Simulation summary

[vdW-DF3-opt2] IrRh3Cu3 in P63/m, (0001) surface, 8.6 Å film: vacuum work function = 5.40 eV
[HISS] orthorhombic intermetallic TiTa(010) surface in Cmmm, #65, 8.0 Å slab: vacuum work function = 3.18 eV